Q: What does r2SCAN + spin-orbit coupling give for conduction-band electrons in tetragonal ordered Cd0.75Zn0.25Te in I-42m?
A: The Seebeck coefficient at 600 K (doping 1e+18 per cm³) is -290 μV/K and the Seebeck coefficient at 600 K (doping 1e+19 per cm³) is -122 μV/K.

Task: estimate the r2SCAN + spin-orbit coupling result for conduction-band electrons in trigonal BiO6PdSb in P-31c (remark: The undoped crystal's own electrons and holes change the coefficient by 10 μV/K or more up to 10¹⁸ per cm³ at 900 K, and the second set's often at heavier doping and lower temperature too. Those values hang on the gap, and on giving electrons and holes the same relaxation time. r2SCAN usually makes a gap too narrow. HSE06 gives these bands a gap of 2.10 eV).
Answer: Seebeck coefficient at 600 K (doping 1e+18 per cm³) -754 μV/K, Seebeck coefficient at 600 K (doping 1e+19 per cm³) -555 μV/K, Seebeck coefficient at 600 K (doping 1e+20 per cm³) -356 μV/K and Seebeck coefficient at 600 K (doping 1e+21 per cm³) -155 μV/K

Task: estimate the HSE06 + spin-orbit coupling result for conduction-band electrons in monoclinic barium trifluoromethanesulfonate (BaC2S2O6F6) in C2/c.
Answer: Seebeck coefficient at 600 K (doping 1e+18 per cm³) -726 μV/K, Seebeck coefficient at 600 K (doping 1e+19 per cm³) -528 μV/K, Seebeck coefficient at 600 K (doping 1e+20 per cm³) -330 μV/K and Seebeck coefficient at 600 K (doping 1e+21 per cm³) -137 μV/K

Task: estimate the HSE06 + spin-orbit coupling result for conduction-band electrons in rhombohedral Bi2O6ZnZr in R3.
Answer: Seebeck coefficient at 600 K (doping 1e+18 per cm³) -643 μV/K, Seebeck coefficient at 600 K (doping 1e+19 per cm³) -445 μV/K, Seebeck coefficient at 600 K (doping 1e+20 per cm³) -252 μV/K and Seebeck coefficient at 600 K (doping 1e+21 per cm³) -89 μV/K